Calculated properties

When TiBr4 adsorbed on Al-terminated γ-TiAl(110) precovered with 17.5 Al per nm² (1.37 nm² cell) is calculated with rev-vdW-DF2, the nearest-neighbour Ti_ads–Al_surf distance is 2.80 Å, the nearest-neighbour Br_ads–Al_surf distance is 2.47 Å and the Ti–Br bond length in the adsorbate is 2.65 Å.